{"formula": "monoclinic AgAl2O6As", "sg": "C2/c", "xc": "r2SCAN", "volume per atom [Å³/atom]": 13}
{"formula": "LaMnN3", "sg": "P-1", "xc": "r2SCAN", "volume per atom [Å³/atom]": 14}
{"formula": "triclinic C13H12BF2N3", "sg": "P-1", "xc": "r2SCAN+rVV10", "volume per atom [Å³/atom]": 9}
{"formula": "trigonal NpKCsCl6", "sg": "P-31c", "xc": "r2SCAN+U", "volume per atom [Å³/atom]": 36}
{"formula": "orthorhombic Pt5Pd2Co", "sg": "Fmmm", "xc": "r2SCAN", "volume per atom [Å³/atom]": 15}
{"formula": "orthorhombic Sc9S2", "sg": "Cmc21", "xc": "r2SCAN", "volume per atom [Å³/atom]": 21}
{"formula": "rhombohedral ReFeNa2O6", "sg": "R-3", "xc": "r2SCAN+U", "volume per atom [Å³/atom]": 11}
{"formula": "orthorhombic Rb4HCl3", "sg": "Cmmm", "xc": "r2SCAN+rVV10", "volume per atom [Å³/atom]": 33}
{"formula": "rhombohedral HfCe3Li3S8", "sg": "R-3m", "xc": "r2SCAN", "volume per atom [Å³/atom]": 23}
{"formula": "monoclinic KV2P3O12", "sg": "Cc", "xc": "r2SCAN+U", "volume per atom [Å³/atom]": 13}
{"formula": "tetragonal AgK4Br5", "sg": "I4", "xc": "r2SCAN+rVV10", "volume per atom [Å³/atom]": 32}
{"formula": "tetragonal YbCa2SbBr3", "sg": "P4/mmm", "xc": "r2SCAN+rVV10", "volume per atom [Å³/atom]": 32}
{"formula": "triclinic TiSrCsI6", "sg": "P1", "xc": "r2SCAN+U+rVV10", "volume per atom [Å³/atom]": 42}
{"formula": "orthorhombic VBaF5", "sg": "P212121", "xc": "r2SCAN+U", "volume per atom [Å³/atom]": 14}
{"formula": "orthorhombic MnH2F4", "sg": "Fddd", "xc": "r2SCAN+U", "volume per atom [Å³/atom]": 9}
{"formula": "Co2Te2BrCl", "sg": "Pmm2", "xc": "r2SCAN+rVV10", "volume per atom [Å³/atom]": 22}